DFT results

Formula  Space group  System  Theory  Result
AgMg₂InS₄  No. 8  at T = 300 K  r²SCAN  phononic part of the thermal conductivity 1.9 W/(m·K); monoisotopic lattice thermal conductivity 2.0 W/(m·K); lattice thermal conductivity at a grain size of 100 nm 1.6 W/(m·K); lattice component of thermal diffusivity 1.2 mm²/s; volumetric heat capacity at constant volume 1.59 MJ/(m³ K); heat-capacity-weighted phonon–phonon linewidth in per cent of frequency 3.1
Y₂Ti₄O₁₁  No. 15  -  r²SCAN  high-frequency relative permittivity 4.90; lattice contribution to the static dielectric constant 21.3; refraction index 2.21; optical birefringence 0.144; reflectance R (hν < Eg) 0.143; αel 26.7 Å³ per formula unit
AgCuIn2S4  I-42m  at 300 K  r²SCAN  cubic anharmonic force as a percentage of the harmonic force at classical thermal displacements 24; percent of heat-carrying phonon scattering due to four-phonon processes 31; coherence contribution to lattice thermal conductivity in percent 4
YNi3Ga2  P6/mmm  -  r²SCAN  Y c-axis RMS displacement at 298 K 0.123 Å; rms displacement of Y perpendicular to c at 298 K 0.081 Å; Ni c-axis RMS displacement at 298 K 0.078 Å; rms displacement of Ni perpendicular to c at 298 K 0.078 Å; Ga c-axis RMS displacement at 298 K 0.066 Å; rms displacement of Ga perpendicular to c at 298 K 0.087 Å